| Formula | Symmetry | System | Functional | Result |
|---|---|---|---|---|
| ordered CdSe0.5Te0.5 | #160 | biaxially strained by +1% in the (0001) plane | PET-OMAD-S (machine-learned potential) | lowest zone-centre optic mode frequency (negative when imaginary) 28.83 cm-1 |
| CrReS6 | #83 | - | DFT (PBE) | volume per atom 20 Å^3/atom |